| compound | case | method | remark | result |
|---|---|---|---|---|
| wurtzite GaN | complex of calcium on the gallium site and a nitrogen vacancy defect, charge +1, spin 1/2, about Cs symmetry, nucleus: Ca with 3 N at 2.21 to 2.25 Å, part of the defect, 3.21 Å from the atom with the most spin | HSE06 hybrid DFT | the isotropic part lacks core polarization | principal ⁴³Ca hyperfine coupling smallest in magnitude -35.3 MHz; intermediate-magnitude principal value of the ⁴³Ca hyperfine tensor -35.5 MHz; largest principal ⁴³Ca hyperfine interaction constant by absolute value -51.4 MHz |
| hydroxylated m-ZrO2(001) at a bridging OH coverage of 7.5 nm⁻² | surface O atom (bonded to H and 2 Zr; donating an H bond to O; 0.2 Å below the adsorbate-free surface's top heavy atom) beside the adsorbed product of the step O-HfCl3* + H2O → O-HfCl2(OH)* + HCl (earlier: HfCl4 binds at O-H and loses Cl as HCl), adsorbed at a surface density of 0.93 × 10¹⁴ per cm² | HSE06 ΔSCF on r2SCAN+rVV10 geometries | its lab check passed, but had no case like this; the product may have lower forms | EB(O 1s) (adsorbate-free surface E_vac = 0, calibrated to one experimental line) 536.12 eV; EB(O 1s) − EB(substrate O 1s) 1.07 eV |
| α-AlF3(01-12) at its sixfold site | top Al atom (originally bonded to 6 F) carrying 2 NMe3, 1.92 nm² cell | r2SCAN+rVV10 | a state may be metastable | Bader charge q of the aluminum atom 2.60 e; Σq_Bader over the ligands 0.16 e; outward displacement Δz of the aluminum atom 2.32 Å; d_min(Al–surface) 1.86 Å; remaining back-bond count of the Al atom to the surface 3 |
| otherwise H-terminated Si(001)-(2×1) | reaction Ge2H5* + H* → GeH2* + GeH4(g) (elimination from an adsorbed fragment; the group's GeH3 leaves with the other site's H, and its Ge atom bonds to that site) at the two atoms of one dimer (Ge-Ge2H5 and Ge-H), cell area 2.36 nm² | HSE06-D3(BJ)//r2SCAN+rVV10 with a CCSD(T) cluster correction | not checked against measurements; other bonds change too | backward barrier, taken as the largest minimum-to-saddle rise 1.31 eV |
| gaseous AlH2(CF3) | name: dihydrido(trifluoromethyl)aluminium | binary-encounter-Bethe (BEB) theory on G0W0 levels//ωB97X-D3(BJ) | not checked against measurements | incident electron energy at maximum ionization cross section 93 eV |
| acid dissociation [Ru(SO4)2(H2O)4]⁻ ⇌ [Ru(SO4)2(OH)(H2O)3]²⁻ + H⁺ in aqueous solution | ligand, in any protonation state: sulfate | ωB97M-V/SMD//B3LYP-D4 with 12 explicit outer waters | this method missed its lab check; the method's mean absolute error on like measurements is 1.6 log units | pKa value at 25 °C 6.9; standard Gibbs free energy change for the reaction at 25 °C 39.7 kJ/mol |
| sphalerite (ZnS) | sodium on the zinc site, charge -1, atom: S with 3 Zn at 2.28 Å and 1 Na at 2.55 Å, 2.6 Å from the defect | r2SCAN ΔSCF | such values missed their lab check, which had only other elements | S 2p core-level shift (CLS) referenced to the ideal bulk crystal -0.99 eV; initial-state contribution to the S 2p core-level shift relative to the perfect crystal -1.13 eV; screening contribution to the S 2p binding-energy shift with respect to the pristine crystal 0.14 eV |
| pristine AlN (10-10) facet | O atom (bonded to N, and to Al of the surface) of intact adsorbed N2O, adsorbed at a surface density of 1.08 × 10¹⁴ per cm² | HSE06 ΔSCF on r2SCAN+rVV10 geometries | not checked against measurements | O 1s core-electron binding energy shift (ΔCEBE) relative to O bound to N in an isolated N2O molecule -5.24 eV |